DFT results

DFT-r2SCAN predicts that IrAgTeO₆ (P3̄1c, No. 163) has a largest spin moment within a sphere of 0.69 μB. r2SCAN+rVV10 predicts that OsKONCl₅ (P2₁/m, No. 11) has a largest spin moment within a sphere of 0.38 μB. r2SCAN+U gives MoTaHfO₆ (P3̄1c, No. 163) a largest spin moment within a sphere of 1.85 μB, a mean spin splitting in the top 1 eV of filled states of 0.011 eV, a mean spin splitting in the bottom 1 eV of empty states of 0.025 eV and a best other order less best altermagnet of 2.3 meV per magnetic atom. r2SCAN+U+rVV10 predicts that MnCs₄Sb₂Br₁₂ (R3̄m, No. 166) has a largest spin moment within a sphere of 4.51 μB. DFT-r2SCAN gives Fe₁₂Yb₂P₇ (P6̄, No. 174) a largest spin moment within a sphere of 2.88 μB. r2SCAN+U gives RbBa2V2F11 (I4/mmm) a largest spin moment within a sphere of 1.52 μB. r2SCAN+rVV10 gives MnCd₂MgTe₄ (Pmm2, No. 25) a largest spin moment within a sphere of 4.37 μB. r2SCAN+rVV10 gives FeMnSe₂ (P4̄m2, No. 115) a largest spin moment within a sphere of 3.78 μB. DFT-r2SCAN gives FeY₃Si₃ (C2/m, No. 12) a largest spin moment within a sphere of 2.39 μB. DFT-r2SCAN gives Na2Li2TcO4 (C2/m) a largest spin moment within a sphere of 1.70 μB. DFT-r2SCAN predicts that FePtSb4 (P2/m) has a largest spin moment within a sphere of 1.58 μB. r2SCAN+rVV10 gives U₂LaNa₃Te₆ (C2/m, No. 12) a largest spin moment within a sphere of 2.78 μB. DFT-r2SCAN gives Sc12MgCo5 (Immm) a largest spin moment within a sphere of 1.33 μB. DFT-r2SCAN gives Zr13Fe2 (P-1) a largest spin moment within a sphere of 1.40 μB. DFT-r2SCAN gives ZrTi5Sn3 (P63/mcm) a largest spin moment within a sphere of 0.71 μB. DFT-r2SCAN predicts that FeGeOSe (Pca2₁, No. 29) has a largest spin moment within a sphere of 3.08 μB and a best other order less best altermagnet of -34 meV per magnetic atom.